{"compound": "ScNi2Pt2Au", "space_group": "Imm2", "system": "biaxially strained by +2.4% in the (001) plane", "method": "AM05", "N(E) within ~0.2 eV of EF [states/eV per atom]": 0.891}
{"compound": "TaV5Nb", "space_group": "P-1", "system": "under 20 GPa", "method": "r2SCAN", "N(E) within ~0.4 eV of EF [states/eV per atom]": 1.312}